Simulation summary

[r2SCAN] AlN, (Mg_Al + B_Al) complex, in its lowest form at each charge (remark: not checked against measurements): relaxation volume (charge +1, Fermi level at the valence band top) = 0.5 Å³, relaxation volume (charge +1, Fermi level at the conduction band bottom) = 7.3 Å³, slope of the formation energy with tensile biaxial strain in the (001) plane (charge +1, Fermi level at the valence band top) = -28 meV/%, slope of the formation energy with tensile strain under uniaxial stress along [100] (charge +1, Fermi level at the valence band top, minimum over orientations) = -39 meV/%, slope of the formation energy with tensile strain under uniaxial stress along [100] (charge +1, Fermi level at the valence band top, maximum over orientations) = 49 meV/%
[ωB97M-V//PBE0-D3(BJ)] gas-phase reaction Ti(vinyl)(NMe2)3 → TiH(NMe2)3 + C2H2 (remark: not checked against measurements): reaction enthalpy at 298 K = 177.9 kJ/mol, Gibbs energy of reaction at 298 K and 1 bar = 138 kJ/mol, Gibbs energy of reaction at 500 K and 1 bar = 109 kJ/mol, Gibbs energy of reaction at 700 K and 1 bar = 79 kJ/mol
[ωB97M-V//ωB97X-D3(BJ)] silyl-transfer reaction ZrF4 + Si2H6 → Zr(SiH3)F3 + SiH3F in the gas phase (remark: not checked against measurements): activation enthalpy at 298 K (from separated reactants, singlet path) = 134.7 kJ/mol
[RPBE on r2SCAN+rVV10 geometries] short-circuited TiN(111)/Hf0.5Zr0.5O2(001)/TiN(111) capacitor with a polar Pca2_1 film and Ti-terminated electrodes, 8 cation planes thick, ordered alloy, rock-salt TiN strained to fit the film, abrupt single-domain model, polarization counted from cubic fluorite, with 1 O removed for each outermost cation at its top interface, polarized away from the top interface (remark: not checked against measurements; the film became distorted at an interface; the reference film became distorted at an interface): shift of the top interface's electron barrier from the stoichiometric interface's = 0.20 eV
[rev-vdW-DF2] CHCHC adsorbed on Ru(0001) precovered with 11.8 O per nm², 1.02 nm² cell (remark: the layer rearranges into a higher form than its reference, and a lower one may exist): shortest bond from adsorbate C to surface Ru = 1.98 Å, C-C bond length within the adsorbate = 1.42 Å, C-H bond length within the adsorbate = 1.10 Å
[r2SCAN with HSE06 band edges] α-quartz SiO2 [P3221], interstitial C (remark: a lower state may be missing; the carriers may be the host's own; a charge may not be stable): highest stable charge = 4 e
[HSE06 (partly with r2SCAN force constants) + T-matrix and Boltzmann transport] diamond cubic Si [Fd-3m], Sn on Si's site, neutral (remark: the same calculation in r2SCAN missed its lab check): lattice thermal conductivity at 300 K (1e17 defects/cm³) = 173 W/(m K), lattice thermal conductivity at 300 K (1e18 defects/cm³) = 166 W/(m K), lattice thermal conductivity at 300 K (1e19 defects/cm³) = 139 W/(m K), lattice thermal conductivity at 300 K (1e20 defects/cm³) = 78.9 W/(m K), lattice thermal conductivity at 300 K (1e21 defects/cm³) = 27.1 W/(m K)
[PBE0-D3(BJ)//ωB97X-D3(BJ)] silyl-transfer reaction MoCl4 + SiH4 → Mo(SiH3)Cl3 + HCl in the gas phase (remark: not checked against measurements): activation enthalpy at 298 K (from separated reactants, triplet path) = 112.5 kJ/mol
[ωB97M-V//ωB97X-D3(BJ)] gas-phase dissociative electron attachment e⁻ + PhNMe2 → C7H8N (SMILES C[N]c1ccccc1) + CH3⁻, parent molecule: N,N-dimethylaniline (remark: not checked against measurements): thermochemical threshold energy at 0 K = 2.93 eV
[rev-vdW-DF2] solid phase of Hf(BH4)4, molecular crystal, space group P-43m, 1 formula unit per primitive cell, hypothetical packing copied from the Zr analogue (remark: the crystal has an imaginary mode): density = 2.054 g/cm³, lattice constant = 5.772 Å
[ωB97M-V//ωB97X-D3(BJ)] unimolecular decomposition of the free ZrH2Cl cation to H + ZrHCl⁺ (remark: not checked against measurements): dissociation energy at 0 K = 2.66 eV
[transition-state theory with Eckart tunneling on ωB97M-V//ωB97X-D3(BJ)] reaction of SiH(CH3)3 with HCOOH to form SiH(CH3)2(OCHO) and CH4 in the gas phase (remark: this method missed its lab check on rates): log10 of the rate constant in cm³ molecule⁻¹ s⁻¹ (100 °C, high-pressure limit) = -36.7, log10 of the rate constant in cm³ molecule⁻¹ s⁻¹ (200 °C, high-pressure limit) = -32.1, log10 of the rate constant in cm³ molecule⁻¹ s⁻¹ (300 °C, high-pressure limit) = -29.1, log10 of the rate constant in cm³ molecule⁻¹ s⁻¹ (400 °C, high-pressure limit) = -26.9
[ωB97M-V//ωB97X-D3(BJ)] gaseous Rh(acac)(C2H4), name: (acetylacetonato)(ethylene)rhodium: Rh 4d share of the extra electron's orbital in the relaxed anion = 95 %, root-mean-square radius of the extra electron's orbital in the relaxed anion = 1.2 Å
[r2SCAN] Σ33 (554)[1-10] symmetric tilt grain boundary in bcc Ta (remark: this method missed its lab check): grain boundary energy = 1.503 J/m², excess volume per area = 0.12 Å
[LAK on r2SCAN geometries] amorphous In-Ga-Zn oxide (In:Ga:Zn = 1:1:2), O atom (bonded to 1 Ga and 2 Zn; 2.87 Å from the defect) at interstitial H (charge +1; as a hydroxyl; nearest metals Zn at 2.2 Å, Zn at 2.5 Å, Zn at 2.5 Å, In at 2.7 Å and Zn at 3.1 Å) (remark: such values missed their lab check; a learned potential made the glass): quadrupole coupling C_Q of ¹⁷O = 5.98 MHz
[PBE0-D3(BJ)//ωB97X-D3(BJ)] the reactant complex of the gas-phase protolysis WH2Cp2 + CH3OH → WH(CH3O)Cp2 + H2, singlet (remark: not checked against measurements): enthalpy at 298 K relative to the separated reactants = -30.5 kJ/mol
[r2SCAN] Ir [Fm-3m], Sn on Ir's site at the top of the slip by 1/6[11-2] on (111) (remark: not checked against measurements): segregation energy (on the site nearest the fault plane, negative if bound) = -0.317 eV, change in the fault energy per 1% of sites (estimated for a dilute random solution) = -17.6 mJ/m²
[HSE06-D3(BJ)//r2SCAN+rVV10] amorphous HfO2 with 6.7 F/nm², reaction Hf* + 4 F* + 4 HI(g) → Hf vacancy + HfI4(g) + 4 HF(g) at a top Hf atom (originally bonded to 5 F and 1 O), 1.19 nm² cell (remark: r2SCAN+rVV10 missed its lab check on which materials etch; one patch of a glass that a learned potential made; the surface is metastable, as it has a lower form): overall reaction energy per atom removed = 4.80 eV
[r2SCAN] In-Ga-Zn oxide (amorphous, 4:1:1 metal atomic ratio), O atom (neighbours Ga at 1.90 Å (which has 4 O), In at 2.15 Å (5 O), In at 2.26 Å (5 O), In at 2.30 Å (6 O); 3.95 Å from the defect) at an O vacancy holding one H (charge +1; as H on metal; the missing O was bonded to 2 In, 1 Ga and 1 Zn; nearest metals In at 2.1 Å, Ga at 2.1 Å, In at 2.2 Å, Zn at 2.4 Å and Zn at 3.4 Å) (remark: not checked against measurements; a learned potential made the glass; without the cell's charged background, about 0.2 eV higher per unit of positive charge; with the core hole its sign may differ): initial-state O 1s binding-energy shift (relative to its element's mean in the defect-free film) = 0.70 eV, initial-state O 1s binding-energy shift (relative to the same atom without the defect) = 0.74 eV
[LAK] substitutional C_O in the a-SiO2-based stack between TaN(001) electrodes, O excess 4.0 nm⁻², 2.3 Å from the electrode's outer plane at interface 1, at a site bonded to 1 Si + 1 Ta, 8.0×10¹³ per cm² (remark: one site in one model): number of Bader electrons that the electrode gains from the defect = -0.24, Bader charge of the C atom = -1.76 e
[ωB97M-V without VV10//ωB97X-D3(BJ)] gaseous TiH2, name: titanium dihydride (remark: not checked against measurements): mean static electronic polarizability = 8.72 Å³
[r2SCAN+rVV10] wz-Al0.75Sc0.25N with a cation-site Y concentration of 8.33%, (0001) film at +2% biaxial strain, one quasi-random Al32Sc12Y4N48 cell (remark: not checked against measurements): static permittivity perpendicular to c (at fixed strain) = 10.03, static permittivity along c (at fixed strain) = 14.84
[r2SCAN] As substituting for Si at the coincidence interface of C54 TiSi2(001) with bcc Ta(110), one solute atom per 1.18 nm², matched at 6:15 surface cells, rotated by 10.7°, Ta strained by 1.6% and 0.2%, with a the shortest axis and c the longest (remark: this method missed its lab check; an idealized interface, with no sites tried inside the Ta; the conductor would break within itself first): Rice-Wang change in the work of separation per solute atom (negative if embrittling) (solute on the Ta fracture surface) = -0.92 eV, change in the work of separation per area (solute on the Ta fracture surface) = -0.12 J/m²
[RPBE ΔSCF on r2SCAN+rVV10 geometries] clean CoSi2(111) surface with Si–Co–Si trilayer termination, Si atom (bonded to 2 H and 2 N, and to Co of the surface) of intact adsorbed SiH2(NEt2)2, coverage 0.91 per nm² (remark: not checked against measurements; partly dissociated, with a bond stretched by over 18%; at best metastable, as a reacted form is lower): core-level Si 2p3/2 binding-energy shift (relative to Si bonded to 2 H and 2 N in gaseous SiH2(NEt2)2, after adding the adsorbate-free surface's work function) = -1.06 eV